Computed values

When monoclinic LaLuTaNbO8 (P2) ((010)-plane biaxial strain: +2%) is calculated with LAK, the m_h* (harmonic average over directions) is 1.968 mₑ.